Calculated properties

r2SCAN+rVV10 predicts that Y4IrCl5 (space group C2/m) has an average QTAIM charge of Y of 1.78 e, an average QTAIM charge of Ir of -2.99 e and an average QTAIM charge of Cl of -0.83 e.

r2SCAN+U gives BaFeOsO6 (space group P312) a hull distance of 38 meV/atom, a mass density of 5.95 g/cm3 and a formation energy with SOC of -1.821 eV per atom.

r2SCAN shifted to the HSE06 gap predicts that K2CdP2O6 (space group C2/m) has a RI (long-wavelength limit) of 1.69, a high-frequency dielectric constant of 2.85, a real part of the complex refractive index at 589 nm of 1.71, a static electronic birefringence of 0.015, a birefringence (λ = 589 nm) of 0.021 and an Abbe number (νd) of 51.

r2SCAN shifted to the HSE06 gap gives Hg2PuF8 (space group C2) a principal refractive index at 589 nm (axis inclined 17° to c) of 1.69, a n(589 nm) at 27° from the a axis of 1.72 and a refractive index along the b axis at 589 nm of 1.72.